[LDA] BiBa2As5 (space group Cm, no. 8) (remark: doubtful: it includes the strain energy of another functional's geometry): mixing energy relative to BaAs3 and BaBi3 in the C2/m structure = 13.74 meV/atom